formula  case  method  remark  rise of the departing fragment (at 410.27 fs) [Å]  rise of the departing fragment (at 452.27 fs) [Å]  rise of the departing fragment (at 506.12 fs) [Å]
clean amorphous HfO2 after replacing O with 2 Cl at 2.5 nm⁻²  recoil ejection of HfCl from the surface, Hf at z_top − 3.63 Å (z_top = highest atom), HfCl kicked as one unit along the outward normal with its shared ligands, bonded to the surface via 3 Hf-O, 3 Hf-Cl and 1 Cl-Hf, A = 1.19 nm², T = 0 K, 19.79 eV recoil, single trajectory, fragment = kicked atoms + ligands that went with them − any that came off  r²SCAN molecular dynamics  may be off, as the trajectory didn't conserve energy well; a learned potential made the glass  6.52  7.03  7.51